Computed values

[PBEsol] hexagonal La2NiCuGe2 (space group P-6m2, no. 187), biaxially strained by +1% in the (0001) plane: strain perpendicular to the (0001) plane = -1.202 %